crystal; space group; case; theory; result
cobalt pentlandite (Co9S8); -; Mn substituting for Co (6-fold site), site fraction 1/18; PET-OMat-S (machine-learned potential); substitution energy -0.07 eV
monoclinic ordered PtGe0.25Si0.75; Pm, No. 6; -; PET-MAD-S 1.6 (machine-learned potential); formation energy -0.63 eV/atom
tetragonal bismuth oxyselenide; I4/mmm, No. 139; -; PBE+D3(BJ); calculated smallest direct gap 1.569 eV
trigonal InGaAlAs3; P3m1, No. 156; (11-20) surface, 4.1 Å thick; PET-OMat-S (machine-learned potential); surface energy 0.43 J/m2
wurtzite aluminum phosphide; P63mc, No. 186; (11-20) surface, 5.8 Å thick; PBEsol+D3(BJ); electron affinity 4.39 eV
trigonal Si2CGe; P3m1, No. 156; (11-20) surface, 6.9 Å thick; PBE; surface energy 0.27 J/m2
CuAu-ordered In0.5Ga0.5Sb; P-4m2, No. 115; neutral Li in an interstitial position, cell size N_atoms = 32; PBEsol; largest shift of a host atom 0.066 Å
trigonal TaMoN2; P3m1, No. 156; neutral vacancy on the Mo sublattice (site 1 of 2), vs. pure elements, 32 atoms/cell; PET-OMat-S (machine-learned potential); formation energy 1.71 eV